Computed values

## NiNb2 (I4/mcm), (100) face, 6.2-Å-thick slab
r2SCAN results
avg. NN distance r_NN: 2.513 angstrom
height difference between the highest and lowest nuclei in the film: 4.521 angstrom
closest atom–atom distance: 2.428 angstrom

## AgPdLaCa (Pm)
HSE06 results
atomic volume: 26.6 Å³ per atom

## Rb3BiF6 (R3), neutral Rb vacancy (site 2 of 3), 30-atom cell, from the pure elements
r2SCAN+rVV10 results
formation enthalpy: 5.10 eV

## AlGa2P2As (P1), neutral point defect V_Ga (site 3 of 4), pure-element reservoirs, 24-atom supercell
HSE06 results
remark: doubtful: it includes the strain energy of another functional's geometry
formation enthalpy: 4.95 eV